Calculated properties

r²SCAN+U run on monoclinic Co2VO5 in C2/c finished: density = 4.35 g/cm³, energy above competing phases = 66 meV/atom
PBEsol run on trigonal Be2N in P-3m1 finished: density = 2.19 g/cm³, energy above competing phases = 469 meV/atom, states at Fermi level = 0.30 per eV per atom